Relaxed structures from a DFT study of an ordered alloy with As on 1 of 16 Mo sites in Mo (Im-3m); neutral Mo15As cell of symmetry Pm-3m, in tension along [100]

They can include metastable forms, forms that only their symmetry keeps from distorting, and reference structures, such as a clean host or a free molecule. Many lattices were held, and may come from another functional.

The crystal with its guest (Mo15As), relaxed in r2SCAN with the lattice free:
{"group": "Pm-3m", "cell": {"a": 6.289}, "sites": [["As", "1a", 0, 0, 0], ["Mo", "1b", 0.5, 0.5, 0.5], ["Mo", "3c", 0, 0.5, 0.5], ["Mo", "3d", 0, 0, 0.5], ["Mo", "8g", 0.2514, 0.2514, 0.2514]]}

The crystal with its guest (Mo15As), relaxed in r2SCAN with its tensile strain held at 1% and its other strains free:
{"group": "P4/mmm", "cell": {"a": 6.271, "c": 6.352}, "sites": [["As", "1a", 0, 0, 0], ["Mo", "1b", 0, 0, 0.5], ["Mo", "1c", 0.5, 0.5, 0], ["Mo", "1d", 0.5, 0.5, 0.5], ["Mo", "2e", 0, 0.5, 0.5], ["Mo", "2f", 0, 0.5, 0], ["Mo", "8r", 0.2514, 0.2514, 0.2516]]}

The crystal with its guest (Mo15As), relaxed in r2SCAN with its tensile strain held at 2.5% and its other strains free:
{"group": "P4/mmm", "cell": {"a": 6.244, "c": 6.446}, "sites": [["As", "1a", 0, 0, 0], ["Mo", "1b", 0, 0, 0.5], ["Mo", "1c", 0.5, 0.5, 0], ["Mo", "1d", 0.5, 0.5, 0.5], ["Mo", "2e", 0, 0.5, 0.5], ["Mo", "2f", 0, 0.5, 0], ["Mo", "8r", 0.2513, 0.2513, 0.2519]]}

The crystal with its guest (Mo15As), relaxed in r2SCAN with its tensile strain held at 5% and its other strains free:
{"group": "P4/mmm", "cell": {"a": 6.2, "c": 6.604}, "sites": [["As", "1a", 0, 0, 0], ["Mo", "1b", 0, 0, 0.5], ["Mo", "1c", 0.5, 0.5, 0], ["Mo", "1d", 0.5, 0.5, 0.5], ["Mo", "2e", 0, 0.5, 0.5], ["Mo", "2f", 0, 0.5, 0], ["Mo", "8r", 0.251, 0.251, 0.2522]]}

The crystal with its guest (Mo15As), relaxed in r2SCAN with its tensile strain held at 7.5% and its other strains free:
{"group": "P4/mmm", "cell": {"a": 6.155, "c": 6.761}, "sites": [["As", "1a", 0, 0, 0], ["Mo", "1b", 0, 0, 0.5], ["Mo", "1c", 0.5, 0.5, 0], ["Mo", "1d", 0.5, 0.5, 0.5], ["Mo", "2e", 0, 0.5, 0.5], ["Mo", "2f", 0, 0.5, 0], ["Mo", "8r", 0.2506, 0.2506, 0.2525]]}

The crystal with its guest (Mo15As), relaxed in r2SCAN with its tensile strain held at 10% and its other strains free:
{"group": "P4/mmm", "cell": {"a": 6.109, "c": 6.918}, "sites": [["As", "1a", 0, 0, 0], ["Mo", "1b", 0, 0, 0.5], ["Mo", "1c", 0.5, 0.5, 0], ["Mo", "1d", 0.5, 0.5, 0.5], ["Mo", "2e", 0, 0.5, 0.5], ["Mo", "2f", 0, 0.5, 0], ["Mo", "8r", 0.2503, 0.2503, 0.2526]]}

The crystal with its guest (Mo15As), relaxed in r2SCAN with its tensile strain held at 12.5% and its other strains free:
{"group": "P4/mmm", "cell": {"a": 6.057, "c": 7.075}, "sites": [["As", "1a", 0, 0, 0], ["Mo", "1b", 0, 0, 0.5], ["Mo", "1c", 0.5, 0.5, 0], ["Mo", "1d", 0.5, 0.5, 0.5], ["Mo", "2e", 0, 0.5, 0.5], ["Mo", "2f", 0, 0.5, 0], ["Mo", "8r", 0.2501, 0.2501, 0.2528]]}

The crystal with its guest (Mo15As), relaxed in r2SCAN with its tensile strain held at 15% and its other strains free:
{"group": "P4/mmm", "cell": {"a": 5.999, "c": 7.232}, "sites": [["As", "1a", 0, 0, 0], ["Mo", "1b", 0, 0, 0.5], ["Mo", "1c", 0.5, 0.5, 0], ["Mo", "1d", 0.5, 0.5, 0.5], ["Mo", "2e", 0, 0.5, 0.5], ["Mo", "2f", 0, 0.5, 0], ["Mo", "8r", 0.2499, 0.2499, 0.2529]]}

The crystal with its guest (Mo15As), relaxed in r2SCAN with its tensile strain held at 17.5% and its other strains free:
{"group": "P4/mmm", "cell": {"a": 5.922, "c": 7.39}, "sites": [["As", "1a", 0, 0, 0], ["Mo", "1b", 0, 0, 0.5], ["Mo", "1c", 0.5, 0.5, 0], ["Mo", "1d", 0.5, 0.5, 0.5], ["Mo", "2e", 0, 0.5, 0.5], ["Mo", "2f", 0, 0.5, 0], ["Mo", "8r", 0.2501, 0.2501, 0.2506]]}

The crystal with its guest (Mo15As), relaxed in r2SCAN with its tensile strain held at 13.4% and its other strains free:
{"group": "P4/mmm", "cell": {"a": 6.037, "c": 7.132}, "sites": [["As", "1a", 0, 0, 0], ["Mo", "1b", 0, 0, 0.5], ["Mo", "1c", 0.5, 0.5, 0], ["Mo", "1d", 0.5, 0.5, 0.5], ["Mo", "2e", 0, 0.5, 0.5], ["Mo", "2f", 0, 0.5, 0], ["Mo", "8r", 0.2499, 0.2499, 0.2529]]}

The crystal with its guest (Mo15As), relaxed in PBEsol with the lattice free:
{"group": "Pm-3m", "cell": {"a": 6.249}, "sites": [["As", "1a", 0, 0, 0], ["Mo", "1b", 0.5, 0.5, 0.5], ["Mo", "3c", 0, 0.5, 0.5], ["Mo", "3d", 0, 0, 0.5], ["Mo", "8g", 0.2512, 0.2512, 0.2512]]}

The crystal with its guest (Mo15As), relaxed in PBEsol with its tensile strain held at 1% and its other strains free:
{"group": "P4/mmm", "cell": {"a": 6.231, "c": 6.312}, "sites": [["As", "1a", 0, 0, 0], ["Mo", "1b", 0, 0, 0.5], ["Mo", "1c", 0.5, 0.5, 0], ["Mo", "1d", 0.5, 0.5, 0.5], ["Mo", "2e", 0, 0.5, 0.5], ["Mo", "2f", 0, 0.5, 0], ["Mo", "8r", 0.2512, 0.2512, 0.2514]]}

The crystal with its guest (Mo15As), relaxed in PBEsol with its tensile strain held at 2.5% and its other strains free:
{"group": "P4/mmm", "cell": {"a": 6.203, "c": 6.406}, "sites": [["As", "1a", 0, 0, 0], ["Mo", "1b", 0, 0, 0.5], ["Mo", "1c", 0.5, 0.5, 0], ["Mo", "1d", 0.5, 0.5, 0.5], ["Mo", "2e", 0, 0.5, 0.5], ["Mo", "2f", 0, 0.5, 0], ["Mo", "8r", 0.2511, 0.2511, 0.2516]]}

The crystal with its guest (Mo15As), relaxed in PBEsol with its tensile strain held at 5% and its other strains free:
{"group": "P4/mmm", "cell": {"a": 6.157, "c": 6.562}, "sites": [["As", "1a", 0, 0, 0], ["Mo", "1b", 0, 0, 0.5], ["Mo", "1c", 0.5, 0.5, 0], ["Mo", "1d", 0.5, 0.5, 0.5], ["Mo", "2e", 0, 0.5, 0.5], ["Mo", "2f", 0, 0.5, 0], ["Mo", "8r", 0.2507, 0.2507, 0.2518]]}

The crystal with its guest (Mo15As), relaxed in PBEsol with its tensile strain held at 7.5% and its other strains free:
{"group": "P4/mmm", "cell": {"a": 6.111, "c": 6.718}, "sites": [["As", "1a", 0, 0, 0], ["Mo", "1b", 0, 0, 0.5], ["Mo", "1c", 0.5, 0.5, 0], ["Mo", "1d", 0.5, 0.5, 0.5], ["Mo", "2e", 0, 0.5, 0.5], ["Mo", "2f", 0, 0.5, 0], ["Mo", "8r", 0.2504, 0.2504, 0.2519]]}

The crystal with its guest (Mo15As), relaxed in PBEsol with its tensile strain held at 10% and its other strains free:
{"group": "P4/mmm", "cell": {"a": 6.063, "c": 6.874}, "sites": [["As", "1a", 0, 0, 0], ["Mo", "1b", 0, 0, 0.5], ["Mo", "1c", 0.5, 0.5, 0], ["Mo", "1d", 0.5, 0.5, 0.5], ["Mo", "2e", 0, 0.5, 0.5], ["Mo", "2f", 0, 0.5, 0], ["Mo", "8r", 0.2501, 0.2501, 0.2518]]}

The crystal with its guest (Mo15As), relaxed in PBEsol with its tensile strain held at 15% and its other strains free:
{"group": "P4/mmm", "cell": {"a": 5.948, "c": 7.187}, "sites": [["As", "1a", 0, 0, 0], ["Mo", "1b", 0, 0, 0.5], ["Mo", "1c", 0.5, 0.5, 0], ["Mo", "1d", 0.5, 0.5, 0.5], ["Mo", "2e", 0, 0.5, 0.5], ["Mo", "2f", 0, 0.5, 0], ["Mo", "8r", 0.2499, 0.2499, 0.2517]]}

The crystal with its guest (Mo15As), relaxed in PBEsol with its tensile strain held at 13.75% and its other strains free:
{"group": "P4/mmm", "cell": {"a": 5.98, "c": 7.109}, "sites": [["As", "1a", 0, 0, 0], ["Mo", "1b", 0, 0, 0.5], ["Mo", "1c", 0.5, 0.5, 0], ["Mo", "1d", 0.5, 0.5, 0.5], ["Mo", "2e", 0, 0.5, 0.5], ["Mo", "2f", 0, 0.5, 0], ["Mo", "8r", 0.2499, 0.2499, 0.2518]]}

The crystal with its guest (Mo15As), relaxed in PBEsol with its tensile strain held at 12.5% and its other strains free:
{"group": "P4/mmm", "cell": {"a": 6.01, "c": 7.031}, "sites": [["As", "1a", 0, 0, 0], ["Mo", "1b", 0, 0, 0.5], ["Mo", "1c", 0.5, 0.5, 0], ["Mo", "1d", 0.5, 0.5, 0.5], ["Mo", "2e", 0, 0.5, 0.5], ["Mo", "2f", 0, 0.5, 0], ["Mo", "8r", 0.2499, 0.2499, 0.252]]}

The crystal with its guest (Mo15As), relaxed in RPBE with the lattice free:
{"group": "Pm-3m", "cell": {"a": 6.341}, "sites": [["As", "1a", 0, 0, 0], ["Mo", "1b", 0.5, 0.5, 0.5], ["Mo", "3c", 0, 0.5, 0.5], ["Mo", "3d", 0, 0, 0.5], ["Mo", "8g", 0.2515, 0.2515, 0.2515]]}

The crystal with its guest (Mo15As), relaxed in RPBE with its tensile strain held at 1% and its other strains free:
{"group": "P4/mmm", "cell": {"a": 6.323, "c": 6.405}, "sites": [["As", "1a", 0, 0, 0], ["Mo", "1b", 0, 0, 0.5], ["Mo", "1c", 0.5, 0.5, 0], ["Mo", "1d", 0.5, 0.5, 0.5], ["Mo", "2e", 0, 0.5, 0.5], ["Mo", "2f", 0, 0.5, 0], ["Mo", "8r", 0.2514, 0.2514, 0.2516]]}

The crystal with its guest (Mo15As), relaxed in RPBE with its tensile strain held at 2.5% and its other strains free:
{"group": "P4/mmm", "cell": {"a": 6.295, "c": 6.5}, "sites": [["As", "1a", 0, 0, 0], ["Mo", "1b", 0, 0, 0.5], ["Mo", "1c", 0.5, 0.5, 0], ["Mo", "1d", 0.5, 0.5, 0.5], ["Mo", "2e", 0, 0.5, 0.5], ["Mo", "2f", 0, 0.5, 0], ["Mo", "8r", 0.2514, 0.2514, 0.2519]]}

The crystal with its guest (Mo15As), relaxed in RPBE with its tensile strain held at 5% and its other strains free:
{"group": "P4/mmm", "cell": {"a": 6.249, "c": 6.658}, "sites": [["As", "1a", 0, 0, 0], ["Mo", "1b", 0, 0, 0.5], ["Mo", "1c", 0.5, 0.5, 0], ["Mo", "1d", 0.5, 0.5, 0.5], ["Mo", "2e", 0, 0.5, 0.5], ["Mo", "2f", 0, 0.5, 0], ["Mo", "8r", 0.251, 0.251, 0.2522]]}

The crystal with its guest (Mo15As), relaxed in RPBE with its tensile strain held at 7.5% and its other strains free:
{"group": "P4/mmm", "cell": {"a": 6.203, "c": 6.817}, "sites": [["As", "1a", 0, 0, 0], ["Mo", "1b", 0, 0, 0.5], ["Mo", "1c", 0.5, 0.5, 0], ["Mo", "1d", 0.5, 0.5, 0.5], ["Mo", "2e", 0, 0.5, 0.5], ["Mo", "2f", 0, 0.5, 0], ["Mo", "8r", 0.2506, 0.2506, 0.2524]]}

The crystal with its guest (Mo15As), relaxed in RPBE with its tensile strain held at 10% and its other strains free:
{"group": "P4/mmm", "cell": {"a": 6.156, "c": 6.975}, "sites": [["As", "1a", 0, 0, 0], ["Mo", "1b", 0, 0, 0.5], ["Mo", "1c", 0.5, 0.5, 0], ["Mo", "1d", 0.5, 0.5, 0.5], ["Mo", "2e", 0, 0.5, 0.5], ["Mo", "2f", 0, 0.5, 0], ["Mo", "8r", 0.2503, 0.2503, 0.2526]]}

The crystal with its guest (Mo15As), relaxed in RPBE with its tensile strain held at 15% and its other strains free:
{"group": "P4/mmm", "cell": {"a": 6.042, "c": 7.292}, "sites": [["As", "1a", 0, 0, 0], ["Mo", "1b", 0, 0, 0.5], ["Mo", "1c", 0.5, 0.5, 0], ["Mo", "1d", 0.5, 0.5, 0.5], ["Mo", "2e", 0, 0.5, 0.5], ["Mo", "2f", 0, 0.5, 0], ["Mo", "8r", 0.25, 0.25, 0.253]]}

The crystal with its guest (Mo15As), relaxed in RPBE with its tensile strain held at 12.5% and its other strains free:
{"group": "P4/mmm", "cell": {"a": 6.103, "c": 7.134}, "sites": [["As", "1a", 0, 0, 0], ["Mo", "1b", 0, 0, 0.5], ["Mo", "1c", 0.5, 0.5, 0], ["Mo", "1d", 0.5, 0.5, 0.5], ["Mo", "2e", 0, 0.5, 0.5], ["Mo", "2f", 0, 0.5, 0], ["Mo", "8r", 0.2501, 0.2501, 0.253]]}
